[PBEsol] Ti4RuPd (P4/mmm): electron-phonon resistivity at 300 K = 19.0 μΩ·cm
[PBEsol] ordered Hf₀.₅Ti₀.₅Ru (P4/mmm, tetragonal): electron-phonon resistivity at 300 K = 5.9 μΩ·cm
[PBEsol] Zn₃Rh₂Y (P6/mmm, hexagonal): electron-phonon resistivity at 300 K = 17.3 μΩ·cm
[PBEsol] hexagonal molybdenum monophosphide, under biaxial strain of +1% in the (0001) plane: electron-phonon resistivity at 300 K = 10.6 μΩ·cm
[r2SCAN] RuIrGe2 (Pmc21): electron-phonon resistivity at 300 K = 59.4 μΩ·cm
[PBEsol] SnZr₆Ag (P6̄m2, hexagonal) (remark: doubtful): electron-phonon resistivity at 300 K = 147.6 μΩ·cm
[PBEsol] Ni₂W (Immm, orthorhombic): electron-phonon resistivity at 300 K = 15.2 μΩ·cm
[r2SCAN] Ir2ZnAl (Fm-3m): electron-phonon resistivity at 300 K = 2.7 μΩ·cm
[PBEsol] Cu₂ScSi₂ (I4/mmm, tetragonal): electron-phonon resistivity at 300 K = 9.5 μΩ·cm
[r2SCAN] ZnAuSr₂ (Amm2, orthorhombic): electron-phonon resistivity at 300 K = 26.0 μΩ·cm
[PBEsol] Ni₂CoMgC (P4/mmm, tetragonal): electron-phonon resistivity at 300 K = 69.7 μΩ·cm
[PBEsol] Zr4TiCu (P4/mmm) (remark: doubtful): electron-phonon resistivity at 300 K = 120.1 μΩ·cm
[PBEsol] Si₇C (Amm2, orthorhombic), under biaxial strain of -1% in the (010) plane (remark: doubtful): electron-phonon resistivity at 300 K = 54.8 μΩ·cm
[r2SCAN] Hf3TiPd2 (P4mm): electron-phonon resistivity at 300 K = 21.5 μΩ·cm
[r2SCAN] VTi₃C₂Si₂ (P3m1, trigonal), cell parameters taken from Ti₃VC₂Ge₂: electron-phonon resistivity at 300 K = 45.6 μΩ·cm
[r2SCAN] GaSr₂Ge (Amm2, orthorhombic) (remark: doubtful): electron-phonon resistivity at 300 K = 73.7 μΩ·cm
[PBEsol] HfNi6Sb (P4/mmm): electron-phonon resistivity at 300 K = 29.3 μΩ·cm
[r2SCAN] V₆C₃N (R3, rhombohedral): electron-phonon resistivity at 300 K = 76.0 μΩ·cm
[PBEsol] WMoRhRu (Pmmm): electron-phonon resistivity at 300 K = 9.3 μΩ·cm
[PBEsol] Al₂Ni₄TiSc (P4/mmm, tetragonal): electron-phonon resistivity at 300 K = 25.8 μΩ·cm
[PBEsol] AlZn₃Ni₃ (R3̄m, rhombohedral): electron-phonon resistivity at 300 K = 14.8 μΩ·cm
[r2SCAN] Ga₃ZnY₃Ge₂ (P6̄2m, hexagonal): electron-phonon resistivity at 300 K = 56.1 μΩ·cm
[PBEsol] Mg₄BaGe₂Si (P4/mmm, tetragonal) (remark: doubtful): electron-phonon resistivity at 300 K = 68.3 μΩ·cm
[PBEsol] Si₅C (Imm2, orthorhombic), at p = 1.5 GPa (remark: doubtful): electron-phonon resistivity at 300 K = 64.6 μΩ·cm
[r2SCAN] WTiCN (Pmn2₁, orthorhombic) (remark: doubtful): electron-phonon resistivity at 300 K = 97.6 μΩ·cm
[PBEsol] IrTaGe (P6̄m2, hexagonal), cell parameters taken from HfIrGe: electron-phonon resistivity at 300 K = 31.2 μΩ·cm
[PBEsol] Hf2AsP (R3m) (remark: doubtful): electron-phonon resistivity at 300 K = 36.5 μΩ·cm
[PBEsol] Al₄CuTi₅ (P4/mmm, tetragonal): electron-phonon resistivity at 300 K = 23.7 μΩ·cm
[r2SCAN] PtAuRuTi (Pmmm, orthorhombic) (remark: doubtful): electron-phonon resistivity at 300 K = 26.5 μΩ·cm
[PBEsol] AgCu₄Y (F4̄3m, cubic), cell parameters taken from YPd₄Ag: electron-phonon resistivity at 300 K = 37.9 μΩ·cm
[PBEsol] BaAu2P4 (I4/mmm): electron-phonon resistivity at 300 K = 162.8 μΩ·cm
[PBEsol] AlLa₂Si (Pmc2₁, orthorhombic): electron-phonon resistivity at 300 K = 93.5 μΩ·cm